r2SCAN predicts that LiAg₁₁Au₄ (I4/mmm) has a net magnetic moment of 0.00 μB per atom. DD-r²SCANH with spin-orbit coupling gives CsAsO3 (P-421c) an excess of the least direct gap over the band gap by DD-r2SCANH of 0.00 eV. r2SCAN gives SrAlSi(112̄2) (P6̄m2) a work function of 3.51 eV. r²SCAN+rVV10 predicts that AlSi₄C₄N (Pmc2₁) has a free path beyond which half of the heat is carried at 300 K by the Boltzmann equation in r2SCAN of 515.2 nm, a mean lattice thermal conductivity with one isotope of each element at 300 K by the Boltzmann equation in r2SCAN of 301.48 W/(m K) and a share of the heat-carrying phonons' scattering that is by four-phonon collisions at 300 K by the Boltzmann equation in r2SCAN of 1.4 %.